DFT results

1. ScGaO3 (P63/mmc, hexagonal): r²SCAN density 4.91 g cm⁻³, energy above the lowest-energy combination of other phases 14 meV/atom, energy of cohesion 6.04 eV per atom
2. potassium aluminum hexahydride (P21/c, monoclinic): r²SCAN heat of formation -0.30 eV per atom
3. TlSe-type InGaSe2 (I4/mcm): r²SCAN heat of formation -0.59 eV per atom
4. Mn2ZnGa (I4/mmm, tetragonal): r²SCAN V/N 14.2 Å³/atom